Calculated properties

Crystal, Symmetry, Method, Remark, Result
Ge2Y2S5, P-3m1, r2SCAN+rVV10, -, lowest optical phonon at the zone centre (negative if imaginary) -97.30 cm⁻¹
Ti3N2, R3m, AM05, doubtful: it includes the strain energy of another functional's geometry, formation energy -1.50 eV per atom